| Formula | Case | Method | Remark | O 1s BE shift (reference: O attached to C in HCOOH vapor) [eV] | O 1s CLS in the initial-state approximation, relative to O bonded to C in isolated HCOOH molecules [eV] | Screening contribution to the O 1s binding energy shift with respect to O bound to C in gaseous HCOOH [eV] |
|---|---|---|---|---|---|---|
| hydroxyl-covered m-HfO2(-111) with terminal OH at 2.3/nm², bridging OH at 2.3/nm² and H2O at 2.3/nm² | O atom (in CHO2; bonded to C, and to Hf of the surface) of reacted HCOOH (split into CHO2 (on Hf) and H (on O)), coverage 0.76 per nm² | r2SCAN ΔSCF on r2SCAN+rVV10 geometries | not checked against measurements; other products may be lower | -1.94 | 0.04 | -1.98 |